First-principles data

When Fe2CoIr6 (P-31m) is calculated with r2SCAN, the density of states N(E) averaged over approximately EF ± 0.2 eV is 0.772 states/eV per atom, the spin polarization near the Fermi level is -2.01 % and the highest spin moment of any atom is 3.123 μ_B.

We ran GW (G₀W₀@HSE06) on Be2Rb2Br5Cl (Cm) and found that its calculated Eg is 7.1 eV.

We ran mBEEF on Mg4K2Cs2SbAs3 (I4mm) and found that its cell volume per atom is 31 Å3/atom.

When AgAl3Sb2Te2 (P-4m2) is calculated with MGGAC, the effective mass of electrons is 0.39 m_e.